Calculated properties

Formula  Space group  System  Functional  Work function [eV]
Sn4Ge3(0 0 1) surface  C2/m  t_film = 18.4 Å  DFT (PBE)  4.15